Simulation summary

DFT (r2SCAN) run on CuPt-ordered AlAs₂Ga (space group R3m, no. 160), (11-20) facet finished: surface energy per unit area = 0.79 J/m²
DFT (r2SCAN) run on Ag₂HgS₃SeSi (space group Cm, no. 8), (110) facet finished: surface energy per unit area = 0.30 J/m²
r2SCAN+rVV10 run on Ba4HfBi4 (space group P-43n), (100) surface finished: surface energy per unit area = 0.66 J/m²
DFT-PBEsol run on AgBi₂O₆ (space group P4₂/mnm, no. 136), (213) facet finished: surface energy per unit area = 0.67 J/m²